First-principles data

amorphous 1:2:1 indium-gallium-zinc oxide, O atom (bonded to 1 In, 1 Ga and 1 Zn; 3.04 Å from the defect) at an O vacancy (charge +2; the missing O was bonded to 1 Ga and 3 Zn; nearest metals Zn at 2.2 Å, Zn at 2.4 Å, Ga at 2.7 Å, Zn at 2.9 Å and In at 3.5 Å) | LAK on r2SCAN geometries (remark: such values missed their lab check; a learned potential made the glass) | quadrupole coupling C_Q of ¹⁷O 4.30 MHz
half-Heusler MgCuBi, geometry optimized at the r²SCAN level | LAK | ballistic conductance per area (across the (001) plane) 0.223 ×10¹⁵ S/m² | ballistic conductance per area (across the (110) plane) 0.227 ×10¹⁵ S/m² | ballistic conductance per area (across the (111) plane) 0.231 ×10¹⁵ S/m²
amorphous ternary oxide containing gallium and zinc in a mole ratio of 1 to 5, O atom (bonded to 1 Ga and 3 Zn; 2.83 Å from the defect) at an O vacancy (charge 0; the missing O was bonded to 1 Ga and 2 Zn; nearest metals Ga at 1.6 Å, Zn at 1.6 Å, Zn at 1.7 Å, Zn at 3.2 Å and Ga at 3.3 Å) | r2SCAN (remark: such values missed their lab check; a learned potential made the glass) | quadrupole coupling C_Q of ¹⁷O -1.72 MHz | field-gradient asymmetry η 0.66
Al(CH3)F* → Al(CH3)* + F* on Al/Rh-terminated RhAl(110) | rev-vdW-DF2 (remark: this method puts whole depositions too far uphill) | reaction energy (each species adsorbed separately) 0.69 eV
the reaction TiCpCl3* + AlH3* → TiCpCl2* + AlH3Cl* on Al-terminated γ-TiAl(110) | harmonic transition-state theory on rev-vdW-DF2 (remark: this method missed its lab check on barriers; a bond is so stretched that an adsorbate may be little more than its pieces; the path may rise further; only an estimate, as no saddle converged; further bonds break past the saddle) | log10 of the backward rate constant in s⁻¹ (300 °C, per site at unit coverages) -1.9
amorphous Si3N4, surface groups: 4.3 NH2/nm² + 4.3 NH/nm², reaction Mo(CO)6 → MoC6O6(NH2)* (in which the surface's Si-N bond parts, with what it took from the surface in brackets) at a full inhibitor layer of butanal (bound by butanal → C4H8O*; 0.9 per nm²), in-plane cell area 1.16 nm², pressure of the gas 10 Pa | transition-state theory on r2SCAN+rVV10 (remark: not checked against measurements; from a constrained structure, not a true saddle; its edge-sharing tetrahedra may be unusually reactive; one patch of a glass that a learned potential made; the product can fall back, so it assumes a further step that takes 1 s; the slab has a lower form; with estimated vibrations) | log10 of the net rate per site in s⁻¹, ignoring competing reactions (150 °C) -11.5 | log10 of the net rate per site in s⁻¹, ignoring competing reactions (250 °C) -9.4 | log10 of the net rate per site in s⁻¹, ignoring competing reactions (350 °C) -9.4
gas-phase ion-pair formation e⁻ + BMe(OtBu) → BMe⁺ + OtBu⁻ + e⁻ | B2GP-PLYP-D3(BJ)//ωB97X-D3(BJ) (remark: not checked against measurements) | thermochemical threshold energy at 0 K 11.64 eV
CHNH2(a) → CNH2(a) + H(a) on the Ni(111) facet | harmonic transition-state theory on r2SCAN+rVV10//rev-vdW-DF2 (remark: the same calculation in rev-vdW-DF2 missed its lab check on barriers) | log10 of the forward rate constant in s⁻¹ (200 °C) 12.8 | log10 of the forward rate constant in s⁻¹ (300 °C) 13.1 | log10 of the forward rate constant in s⁻¹ (400 °C) 13.1 | log10 of the backward rate constant in s⁻¹ (300 °C, per site at unit coverages) 5.9
Pd at the Cu Σ3 (112)[1-10] symmetric tilt GB (fcc), one solute per 0.63 nm² of boundary area | r2SCAN (remark: this method missed its lab check) | segregation energy from a substitutional site in bulk Cu (negative if bound) (most stable site) -0.14 eV
Cl segregated at the Σ5 (210)[001] symmetric tilt grain boundary in fcc Ir, preferred interstitial site, areal solute density 1/0.83 nm⁻² | r2SCAN (remark: this method missed its lab check) | segregation energy from a substitutional site in bulk Ir (negative if bound) -0.94 eV
loss of Cl⁻ from MoO2ClI on gas-phase electron attachment to leave neutral MoO2I | CCSD(T)//ωB97X-D3(BJ) (remark: not checked against measurements; some of this molecule's thresholds have a large triples correction) | thermochemical threshold energy at 0 K 0.68 eV
Ge(100)-(2×1), with one Cl on each dimer atom, etch step H(g) → H (on its neighbour Ge), with the surface's Ge-Ge parted (the first reaction of H• near the Ge-Ge back bond of (*Ge)2GeCl2; once the site has reacted with 1 Cl2), 1.28 nm² cell | r2SCAN+rVV10 (remark: includes the strain of a crowded layer; the saddle may be that of another motion) | Ge-H distance at the transition state (a bond that the reaction forms) 3.92 Å | lower bound on the transition state's imaginary frequency 156 cm-1
AuAl in P21/m, aluminum-on-gold antisite defect (AlAu), 2-fold Wyckoff position on a mirror plane (site symmetry m), lowest form of this kind found, cell angle β of 92° | r2SCAN | relaxation volume (96-site supercell) 1.1 Å³ | Bader charge of the antisite Al atom 0.71 e
HfF4(100) with one added HfF4 unit, ligand transfer F* + SiHCl(CH3)2 → Cl* + SiHF(CH3)2, which hands Cl to the added Hf atom (originally bonded to 6 F), 1.52 nm² cell | r2SCAN+rVV10 | length of the new Cl-Hf bond in the product 2.33 Å
amorphous 3:2:1 indium-gallium-zinc oxide, metal atom (of those within 4 Å) whose 1s level changes most at interstitial H (charge +1) | r2SCAN ΔSCF (remark: not checked against measurements; a learned potential made the glass; without the cell's charged background, about 0.2 eV higher per unit of positive charge) | core-level Ga 2p binding-energy shift (relative to its element's mean in the defect-free film, mean over 4 sites where that is Ga) 0.13 eV | core-level Ga 2p binding-energy shift (relative to its element's mean in the defect-free film, lowest of 4 sites where that is Ga) -0.35 eV | core-level Ga 2p binding-energy shift (relative to its element's mean in the defect-free film, highest of 4 sites where that is Ga) 0.39 eV
amorphous Ta2O5 surface with an OH density of 4.7 nm⁻², reaction C3H9Si* + H2O → C3H10OSi + H* at a full inhibitor layer of (dimethylamino)trimethylsilane (bound by SiMe3(NMe2) + H* → SiC3H9* + C2H7N; 3.9 per nm²), in-plane cell area 1.27 nm², pressure of the gas 10 Pa | transition-state theory on optB88-vdW//r2SCAN+rVV10 (remark: r2SCAN+rVV10 missed its lab check on layers' densities and losses; a higher saddle may lie on the way; one patch of a glass that a learned potential made; the slab has a lower form; with estimated vibrations) | log10 of the rate constant of the reaction from the adsorbed state in s⁻¹ (250 °C) -3.2
amorphous 5:1:6 indium-gallium-zinc oxide, Zn atom (neighbours O at 1.95, 1.98 and 2.08 Å; H at 1.75 Å; nearest metal Zn at 2.80 Å; 1.75 Å from the defect) at interstitial H (charge -1; as H on metal; nearest metals Zn at 1.7 Å, Zn at 1.8 Å, Zn at 2.7 Å, Zn at 3.1 Å and Zn at 3.2 Å) | LAK ΔSCF on r2SCAN geometries (remark: not checked against measurements; a learned potential made the glass; usually not the lowest form at this charge; without the cell's charged background, about 0.2 eV higher per unit of positive charge) | core-level Zn 2p binding-energy shift (relative to its element's mean in the defect-free film) 0.03 eV
reaction AlCl* → Al* + Cl* on Al/Ni-terminated NiAl(110) precovered with 10.7 O per nm², lateral cell area: 0.94 nm² | harmonic transition-state theory on rev-vdW-DF2 (remark: this method missed its lab check on clean surfaces' barriers; the surface itself rearranges; any barrier to entering the layer is left out; only an estimate, as no saddle converged) | log10 of the reaction probability per collision from the gas (300 °C, if the layer doesn't block it) 0.0
Ga_Al substitutional defect at the 180° DW on (11-20) in wz-AlN, wall: armchair IDB, defect charge: 0, wall area per defect: 107 Å² | HSE06 on r2SCAN+rVV10 geometries (remark: not checked against measurements) | binding energy to the wall (positive if they attract) 0.002 eV | size of its energy difference between the two domains 0.000 eV
the gas-phase reaction [ScCl3]2 → 2 ScCl3 | a collision-limit estimate on PBE0-D3(BJ) (remark: not checked against measurements) | log10 of an upper bound on the high-pressure rate constant in s⁻¹ (200 °C) -3.2 | log10 of an upper bound on the high-pressure rate constant in s⁻¹ (300 °C) 0.6 | log10 of an upper bound on the high-pressure rate constant in s⁻¹ (400 °C) 3.3
Si–N bond cleavage in Si(CH3)2(NH2)-NHSiH3 (a cluster model of SiCN) by F⁻ in aqueous solution, associative attack at 1 molar etchant, with 3 more water molecules included explicitly | ωB97M-V/SMD//B3LYP-D4 (remark: this method missed its lab check; the change with temperature is unreliable; ωB97M-V's Si-N barriers are far below those from measured etch rates) | Gibbs energy barrier at 80 °C (largest rise from the reactants or any minimum reached first) 110.1 kJ/mol | log10 of the Eyring rate per bond in s⁻¹ (80 °C, 1 mol/L of etchant) -3.4
amorphous In-Ga-Zn oxide (In:Ga:Zn = 3:1:2), In atom (bonded to 5 O at 2.03 to 2.25 Å), defect-free, quenched sample 6 | r2SCAN (remark: such values missed their lab check, which had only other elements; a learned potential made the glass) | quadrupole coupling C_Q of ¹¹⁵In 123 MHz | field-gradient asymmetry η 0.58
rutile titanium(IV) oxide in P42/mnm, iron atom occupying a titanium lattice site (FeTi), charge +1, spin 3/2, about C2v symmetry, nucleus: O with 3 Ti at 1.92 to 2.03 Å, 3.54 Å from the atom with the most spin, mean of 2 alike | r2SCAN on HSE06 geometries (remark: this charge is never the stable one; the ground state is unsure; in a test radical the isotropic part was over 25% off the all-electron value) | isotropic ¹⁷O hyperfine coupling a -0.32 MHz | axial ¹⁷O hyperfine coupling b (A∥ = a + 2b) -0.49 MHz
InGaZnO4 in the amorphous state, O atom (bonded to 1 In and 3 Zn; 2.83 Å from the defect) at an O vacancy holding one H (charge +1; as H on metal; the missing O was bonded to 3 In; nearest metals In at 2.0 Å, In at 2.1 Å, In at 2.3 Å, Zn at 3.1 Å and In at 3.1 Å) | r2SCAN (remark: such values missed their lab check; a learned potential made the glass) | quadrupole coupling C_Q of ¹⁷O -1.24 MHz | field-gradient asymmetry η 0.43